First-principles data

trigonal GeIn4STe6 (P-3m1), -1% biaxial strain in the (0001) plane
functional: r2SCAN+rVV10
unit-cell parameter a: 4.144 Å
length of lattice vector c: 23.54 Å
ρ: 6.307 g cm⁻³
average nearest-neighbor distance ⟨d_NN⟩: 2.872 Å
shortest bond length from Ge to its first coordination sphere: 2.935 Å
longest Ge bond length in the first coordination shell: 2.935 Å

orthorhombic PtNO2F6 (Cmmm)
functional: r2SCAN+D3(BJ)
unit-cell parameter a: 6.538 Å
b-axis length: 6.876 Å
length of lattice vector c: 5.538 Å
ρ: 4.736 g cm⁻³
average nearest-neighbor distance ⟨d_NN⟩: 1.672 Å
shortest bond length from F to its first coordination sphere: 1.895 Å

cubic Ba2HfFeO6 (Fm-3m)
functional: DFT-PBEsol
unit-cell parameter a: 7.958 Å
ρ: 7.974 g cm⁻³
average nearest-neighbor distance ⟨d_NN⟩: 2.107 Å

tetragonal HfV2WO10 (P4), at 2.5 GPa
functional: DFT (r2SCAN)
unit-cell parameter a: 6.680 Å
length of lattice vector c: 3.968 Å
ρ: 5.854 g cm⁻³
average nearest-neighbor distance ⟨d_NN⟩: 1.748 Å
shortest bond length from W to its first coordination sphere: 1.757 Å
longest W bond length in the first coordination shell: 1.907 Å

monoclinic GeBiSbTe4 (P21/m)
functional: r2SCAN+rVV10
unit-cell parameter a: 7.457 Å
b-axis length: 4.299 Å
length of lattice vector c: 14.19 Å
ρ: 6.777 g cm⁻³
average nearest-neighbor distance ⟨d_NN⟩: 2.950 Å
conventional-cell β: 100.0 °

orthorhombic perovskite SrMoO3 (Imma), -1.6% biaxial strain in the (001) plane
functional: DFT (r2SCAN)
unit-cell parameter a: 5.525 Å
b-axis length: 7.813 Å
length of lattice vector c: 5.702 Å
ρ: 6.248 g cm⁻³
average nearest-neighbor distance ⟨d_NN⟩: 2.115 Å
shortest bond length from Sr to its first coordination sphere: 2.675 Å
expt.: unstrained SrMoO3 (perovskite, Pm-3m): density = 6.12 g/cm³ (from unit-cell volume)

tetragonal HfOSe (P4/nmm), -0.75% biaxial strain in the (110) plane
functional: hybrid DFT (HSE06)
unit-cell parameter a: 3.607 Å
length of lattice vector c: 6.590 Å
ρ: 10.59 g cm⁻³
average nearest-neighbor distance ⟨d_NN⟩: 2.388 Å
shortest bond length from Se to its first coordination sphere: 2.815 Å
longest Se bond length in the first coordination shell: 3.087 Å

V6CrRu (Cmmm), at 5 GPa
functional: DFT (r2SCAN)
unit-cell parameter a: 5.880 Å
b-axis length: 8.342 Å
length of lattice vector c: 4.128 Å
ρ: 7.523 g cm⁻³
average nearest-neighbor distance ⟨d_NN⟩: 2.522 Å

orthorhombic Cs2CuMnI5Cl (Fmm2), spins parallel
functional: DFT-PBEsol
unit-cell parameter a: 11.02 Å
b-axis length: 11.40 Å
length of lattice vector c: 11.37 Å
ρ: 4.901 g cm⁻³
average nearest-neighbor distance ⟨d_NN⟩: 2.774 Å

C10H12N2O8S2 (P-1)
functional: r2SCAN+D3(BJ)
unit-cell parameter a: 6.792 Å
b-axis length: 6.920 Å
length of lattice vector c: 7.887 Å
ρ: 1.700 g cm⁻³
average nearest-neighbor distance ⟨d_NN⟩: 1.184 Å
shortest bond length from H to its first coordination sphere: 1.038 Å

rhombohedral GeCl3 (R-3)
functional: HSE06+D3
unit-cell parameter a: 6.480 Å
length of lattice vector c: 21.78 Å
ρ: 2.251 g cm⁻³
average nearest-neighbor distance ⟨d_NN⟩: 2.122 Å
shortest bond length from Ge to its first coordination sphere: 2.122 Å
longest Ge bond length in the first coordination shell: 2.122 Å

rhombohedral P (R-3m), at 6 GPa
functional: HSE06+D3
unit-cell parameter a: 7.271 Å
length of lattice vector c: 9.864 Å
ρ: 2.733 g cm⁻³
average nearest-neighbor distance ⟨d_NN⟩: 2.174 Å
shortest bond length from P to its first coordination sphere: 2.174 Å
longest P bond length in the first coordination shell: 2.175 Å
expt.: P (cubic P4, I-43m) at ambient pressure: density = 1820 kg/m³ (298 K)